First-principles data

Within r²SCAN, WNi2Rh [I-4m2] is found to have a W-5d N(E_F) per eV per W atom of 0.73, a Ni-3d N(E_F) per eV per Ni atom of 0.55 and a Rh-4d N(E_F) per eV per Rh atom of 0.43. Cr7Se8 [C2/m] was studied in r²SCAN, where its Cr-3d N(E_F) per eV per Cr atom equals 0.48 and its Se-4p N(E_F) per eV per Se atom equals 0.19. ZrCo2GaAl4 [I4/mmm] was studied in r²SCAN, where its Zr-4d N(E_F) per eV per Zr atom equals 0.76, its Co-3d N(E_F) per eV per Co atom equals 0.60, its Ga-4s N(E_F) per eV per Ga atom equals 0.011, its Ga-4p N(E_F) per eV per Ga atom equals 0.13 and its Al-3p N(E_F) per eV per Al atom equals 0.14. Within r²SCAN, LaPdCuGe2 [P4/nmm] is found to have a La-5d N(E_F) per eV per La atom of 0.44, a La-4f N(E_F) per eV per La atom of 0.094, a Pd-4d N(E_F) per eV per Pd atom of 0.21, a Cu-3d N(E_F) per eV per Cu atom of 0.11, a Ge-4s N(E_F) per eV per Ge atom of 0.045 and a Ge-4p N(E_F) per eV per Ge atom of 0.36. Within r²SCAN, Sc3Co2Ni [P4/mmm] is found to have a Sc-3d N(E_F) per eV per Sc atom of 0.32, a Co-3d N(E_F) per eV per Co atom of 0.12 and a Ni-3d N(E_F) per eV per Ni atom of 0.25. Within r²SCAN, Sr4CuAu3 [Pmm2] is found to have a Sr-4d N(E_F) per eV per Sr atom of 0.68, a Cu-3d N(E_F) per eV per Cu atom of 0.058 and an Au-5d N(E_F) per eV per Au atom of 0.046. Nb5Cr4Ru [P4/mmm] was studied in r²SCAN, where its Nb-4d N(E_F) per eV per Nb atom equals 0.39, its Cr-3d N(E_F) per eV per Cr atom equals 0.82 and its Ru-4d N(E_F) per eV per Ru atom equals 0.29. Within r²SCAN, Ca12PdZn6 [Im-3] is found to have a Ca-3d N(E_F) per eV per Ca atom of 0.78, a Pd-4d N(E_F) per eV per Pd atom of 0.097 and a Zn-3d N(E_F) per eV per Zn atom of 0.007. Within r²SCAN, Ba2PdZn6Ga [R-3m] is found to have a Ba-5d N(E_F) per eV per Ba atom of 0.83, a Pd-4d N(E_F) per eV per Pd atom of 0.16, a Zn-3d N(E_F) per eV per Zn atom of 0.008, a Ga-4s N(E_F) per eV per Ga atom of 0.022 and a Ga-4p N(E_F) per eV per Ga atom of 0.50. Within r²SCAN, Er3Pd7P4 [C2/m] is found to have an Er-5d N(E_F) per eV per Er atom of 0.42, a Pd-4d N(E_F) per eV per Pd atom of 0.49 and a P-3p N(E_F) per eV per P atom of 0.61. Within r²SCAN, TmPtIn [P-62m] is found to have a Tm-5d N(E_F) per eV per Tm atom of 0.94, a Pt-5d N(E_F) per eV per Pt atom of 0.23, an In-5s N(E_F) per eV per In atom of 0.024 and an In-5p N(E_F) per eV per In atom of 0.75. Within r²SCAN, Ca4Ni [Pm-3m] is found to have a Ca-3d N(E_F) per eV per Ca atom of 0.51 and a Ni-3d N(E_F) per eV per Ni atom of 0.21.